DFT results

At the rev-vdW-DF2 level, scission of chemisorbed Ta(CH2) into adsorbed Ta and adsorbed CH2 on Al-terminated Al3Ta(110) (remark: this method missed its lab check; the saddle has no imaginary mode on a rigid slab) shows a forward activation barrier from the adsorbed reactant of 1.57 eV.
At the RPBE//rev-vdW-DF2 level, the reaction IrF* → Ir* + F* on Ir(111) precovered with 3.9 CO per nm² (1.03 nm² surface supercell) (remark: the top lies below the separated reactants or products) shows a forward activation barrier from the adsorbed reactant of 1.45 eV, an activation energy of the reverse reaction from the separately adsorbed products of -0.11 eV and a change in transition-state energy from the clean surface, with both energies relative to the gas of 0.50 eV.